Computed values

reaction Ru(acac)2(CO)2* → Ru(acac)2(CO)* + CO* on Ru(0001) precovered with 7.5 H per nm², 1.59 nm² cell, acac: acetylacetonate | optB88-vdW//rev-vdW-DF2 (remark: the same calculation in rev-vdW-DF2 missed its lab check on clean surfaces' barriers; any barrier to entering the layer is left out) | energy of the transition state relative to the gas-phase reactant: -2.38 eV
bixbyite indium(III) oxide (space group Ia$\bar{3}$), S$_{O}$, μ$_{tot}$(q = +6) = 0 μB, μ$_{tot}$(q = +5) = 1 μB | DD-r²SCAN (remark: it has rearranged away from the named sites; the same atoms are lower as another defect; a lower electronic state was found; one charge is never the lowest (negative U); an unsure charge correction; one vibration describes it poorly; the host also self-traps holes; such barriers missed their lab check, and real ones can be far lower) | classical capture barrier from the configuration-coordinate curves (hole capture at charge +5): 0.49 eV